Calculated properties

Calculations on vanadium replacing tantalum (site 2 of 2) in Mo1 N4 Ta2 W1 in P2/m (1 out of 8) with r2SCAN meta-GGA yield a density of states N(E) averaged over approximately EF ± 0.4 eV of 0.400 states/eV per atom.
With r2SCAN+rVV10, we obtain for a neutral rubidium vacancy in F6 Os1 Rb2 in P-3m1 (calculated in a cell of 27 atoms) a density of states N(E) averaged over approximately EF ± 0.4 eV of 0.196 states/eV per atom, a spin polarisation near the Fermi level of -99.96 % and a total magnetic moment per cell of 7 μ_B.